We ran r²SCAN on cubic WReO<sub>6</sub> (Fm-3m, No. 225) and found that its magnetic moment is 0.0 Bohr magnetons per atom.